DFT results

[HSE06 hybrid DFT] PbMgCd4O2(OH)6F4 (space group Pm): calculated minimum vertical gap between the valence and conduction bands = 2.83 eV, calculated E_g (with SOC) = 2.74 eV
[HSE06 hybrid DFT] tetragonal AsAuCu2S4 (space group #121): calculated minimum vertical gap between the valence and conduction bands = 0.75 eV
[r2SCAN meta-GGA] monoclinic CrMoN4Y (space group #11): calculated minimum vertical gap between the valence and conduction bands = 1.41 eV
[HSE06 hybrid DFT] Ruddlesden-Popper Al2La2O7Sr: calculated minimum vertical gap between the valence and conduction bands = 4.73 eV, calculated density = 6.14 g/cm^3, energy relative to competing phases = 8 meV atom⁻¹
[r2SCAN+U] tetragonal BaCa2CuFe2O7 (space group #123): calculated minimum vertical gap between the valence and conduction bands = 1.09 eV
[HSE06 hybrid DFT] cubic Ga2S4Zn (space group #227): calculated minimum vertical gap between the valence and conduction bands = 2.49 eV
[r2SCAN+rVV10] monoclinic InMoO6 (space group #15): calculated minimum vertical gap between the valence and conduction bands = 1.17 eV
[HSEsol] trigonal BaMg2Sb2 (space group #164): calculated minimum vertical gap between the valence and conduction bands = 2.16 eV, calculated E_g (with SOC) = 1.08 eV, calculated density = 4.51 g/cm^3, energy relative to competing phases = -111 meV atom⁻¹ [expt.: density 4.47 g/cm³ (Al2CaSi2 type, X-ray density)]